Calculated properties

* LaCrS3 (R-3): HSE net magnetic moment 0.00 μB per atom
* K2NiF4-type NiLa$_{2}$O$_{4}$: r2SCAN+rVV10 net magnetic moment 0.00 μB per atom
* Zr2Mo2CrC5 (R3m): r2SCAN+rVV10 net magnetic moment 0.20 μB per atom
* trigonal Au$_{2}$Co$_{7}$ (P$\bar{3}$1m): HSE12s net magnetic moment 1.71 μB per atom
* orthorhombic manganese aluminum germanide (Pmmn), UUDD spin arrangement: SOGGA net magnetic moment 0.00 μB per atom [experiment: MnAlGe (Cu2Sb type, P4/nmm): saturation moment per atom = 0.567 μB (spontaneous moment)]
* CrPt4NiP (P4/mmm): HSE net magnetic moment 0.70 μB per atom
* trigonal Pd$_{2}$Co$_{4}$Fe$_{2}$Mn (P3m1): GGA-PBEsol net magnetic moment 1.31 μB per atom
* trigonal BiCoRbCl$_{6}$ (P312), FM ordering: HSE net magnetic moment 0.33 μB per atom